{"compound": "MgCo4Sn6(001) slab", "space_group": "I-42m", "system": "14.0 Å thin film", "method": "LDA", "remark": "doubtful: it includes the strain energy of another functional's geometry", "surface energy per unit area [J m⁻²]": 1.43}
{"compound": "Ti3Au5", "space_group": "P4/mmm", "method": "PBEsol", "formation energy per atom [eV per atom]": -0.46}
{"compound": "Pt2Ni3Sn4", "space_group": "P3m1", "system": "neutral Sn_Pt (8-fold site), 36-atom cell, chemical potentials of the pure elements", "method": "r2SCAN", "E_f [eV]": 1.94}
{"compound": "ordered Ca5N2Se0.5S1.5", "space_group": "P1", "method": "PBEsol", "CBM effective mass [m_0]": 0.33}
{"compound": "ordered ZnS0.125Se0.5Te0.375", "space_group": "Pm", "method": "HSE06", "theoretical maximum gap around the Fermi energy [eV]": 1.534, "theoretical energy gap between occupied and unoccupied states [eV]": 1.534}
{"compound": "Y3GaSe2(010) slab", "space_group": "Immm", "system": "5.7 Å thin film", "method": "HSE06", "remark": "doubtful", "work function Φ [eV]": 3.22}
{"compound": "Cs2Li2TiO4", "space_group": "P-1", "system": "N_O (site 2 of 4), sublattice concentration 1/16", "method": "r2SCAN", "lattice parameter a [Å]": 5.800, "b-axis length [Å]": 5.916, "c lattice constant [Å]": 9.410, "average distance from the dopant atom to the nearest neighboring atom [Å]": 1.917, "atomic volume change ΔΩ/Ω0 [%]": 0.767}
{"compound": "SnGeBi2Se5", "space_group": "Cm", "method": "rSCAN", "CBM effective mass [m_0]": 0.17}
{"compound": "Mg2Pd", "space_group": "I4/mcm", "method": "PET-OMat-S (machine-learned potential)", "formation energy per atom [eV per atom]": -0.54}
{"compound": "Sc2CoAl4Ge2", "space_group": "I4/mmm", "system": "In substituting for Ge, 1 in 8", "method": "r2SCAN+rVV10", "density of electronic states g(E) within roughly 0.4 eV on either side of the Fermi level [states/eV per atom]": 0.287}
{"compound": "LaGa2Al4(100) slab", "space_group": "Cmmm", "system": "6.3 Å thin film", "method": "r2SCAN", "mean NN distance [Å]": 2.716, "extent of the slab's atomic coordinates along the surface normal [Å]": 4.618, "minimum atomic pair distance r_min [Å]": 2.464}
{"compound": "L10 titanium aluminide", "system": "Fe_Al, 25% Fe-doped", "method": "r2SCAN+SOC", "remark": "doubtful: the run may have ended in a false, metastable or unconverged electronic or spin state", "density of electronic states g(E) within roughly 0.4 eV on either side of the Fermi level [states/eV per atom]": 0.932, "total spin magnetic moment of the cell [μ_B]": 3.493, "largest local spin magnetic moment μ_spin [μ_B]": 2.649, "maximum absolute local orbital moment [μ_B]": 0.046}
{"compound": "Ta5Ru(110) slab", "space_group": "P4/mmm", "system": "4.5 Å thin film", "method": "rev-vdW-DF2", "work function Φ [eV]": 4.77}
{"compound": "CoAsTe", "space_group": "P213", "system": "Se substituting for As, 1 in 16", "method": "LDA", "remark": "doubtful: it includes the strain energy of another functional's geometry", "substitution energy [eV]": 0.01}
{"compound": "HfPt2", "space_group": "I4/mmm", "system": "(101) surface, 12.7 Å film", "method": "PBEsol", "density of electronic states g(E) within roughly 0.2 eV on either side of the Fermi level [states/eV per atom]": 0.462}
{"compound": "ordered W0.5Mo0.5(100) slab", "space_group": "P4/nmm", "system": "4.4 Å thin film", "method": "HSE06", "theoretical band-gap energy [eV]": 0.00}
{"compound": "A15 Nb3Pt", "system": "Cu_Nb, sublattice concentration 1/24", "method": "PBEsol", "density of electronic states g(E) within roughly 0.4 eV on either side of the Fermi level [states/eV per atom]": 0.964}
{"compound": "Sr3Ca2Sb3", "space_group": "P63/mcm", "system": "Sc_Ca, sublattice concentration 1/8", "method": "r2SCAN+SOC", "substitution energy [eV]": 1.28}
{"compound": "Y4SeS2", "space_group": "R-3m", "method": "PBEsol", "remark": "without LO-TO splitting", "highest Γ-point phonon frequency [1/cm]": 313}
{"compound": "rutile hafnium oxide(001) slab", "system": "6.4 Å thin film", "method": "PBEsol", "surface energy per unit area [J m⁻²]": 1.72}
{"compound": "ordered K1.5Na0.5ZnSn", "space_group": "Pm", "system": "neutral V_K (site 3 of 3), 32-atom cell, chemical potentials of the pure elements", "method": "LDA", "remark": "doubtful: it includes the strain energy of another functional's geometry", "E_f [eV]": 1.24}
{"compound": "TlFeBr4", "space_group": "Pnna", "method": "HSE06", "remark": "not the ground state", "formation energy per atom [eV per atom]": -0.96}
{"compound": "Fe2Co3", "space_group": "I4/mmm", "system": "neutral Fe_Co (8-fold site), 25 atoms/cell", "method": "PBEsol", "density of electronic states g(E) within roughly 0.4 eV on either side of the Fermi level [states/eV per atom]": 0.845, "spin polarisation near the Fermi level [%]": -53.38, "total spin magnetic moment of the cell [μ_B]": 52.66, "largest local spin magnetic moment μ_spin [μ_B]": 2.708}
{"compound": "CuAg3Hf2P4", "space_group": "Cm", "method": "r2SCAN", "mean atomic volume [Å³/atom]": 17.9}
{"compound": "PdSnSe3", "space_group": "C2/m", "system": "Ga_Pd, sublattice concentration 1/6", "method": "r2SCAN", "total spin magnetic moment of the cell [μ_B]": 0.990, "largest local spin magnetic moment μ_spin [μ_B]": 0.199}
{"compound": "AuCu3-type PuAl3", "system": "neutral Al_i, 32 atoms/cell", "method": "PBEsol", "density of electronic states g(E) within roughly 0.4 eV on either side of the Fermi level [states/eV per atom]": 1.222, "total spin magnetic moment of the cell [μ_B]": 0.000, "largest local spin magnetic moment μ_spin [μ_B]": 4.861}
{"compound": "ZrAgAl", "system": "(100) film, about 11 Å thick, with Zn for the outermost Ag", "method": "HSE06", "theoretical band-gap energy [eV]": 0.00}
{"compound": "RbScS2", "space_group": "R-3m", "system": "(11-20) surface, 11.4 Å film", "method": "PBEsol", "surface energy per unit area [J m⁻²]": 0.53}
{"compound": "CaY2Cu2Al7", "space_group": "R-3m", "system": "Cd_Al (6-fold site), sublattice concentration 1/28", "method": "HSE06", "substitution energy [eV]": 0.62}
{"compound": "CuCo2As2O8", "space_group": "P-1", "system": "Sb substituting for As, 1 in 8", "method": "r2SCAN", "largest local spin magnetic moment μ_spin [μ_B]": 2.645}
{"compound": "Ag2ZnF5", "space_group": "Cmcm", "method": "SevenNet-l3i5 (machine-learned potential)", "GH [GPa]": 7.25, "Young's modulus E in the Hill approximation [GPa]": 20.50, "polycrystalline Poisson's ratio ν (Hill average)": 0.415, "polycrystalline longitudinal sound velocity [km s⁻¹]": 3.231, "shear sound speed (polycrystalline) [km s⁻¹]": 1.233, "Debye characteristic temperature from elastic data [K]": 163.9}
{"compound": "Pd3RhNi4As2P2", "space_group": "I4mm", "method": "r2SCAN", "polycrystalline longitudinal sound velocity [km s⁻¹]": 4.743, "shear sound speed (polycrystalline) [km s⁻¹]": 1.531, "Debye characteristic temperature from elastic data [K]": 219.7}